Computed values

Calculations on La2AgCuO2S2 (#115) with DFT (r2SCAN) yield a largest electrons' part of the Pockels coefficient of 0.01 pm/V.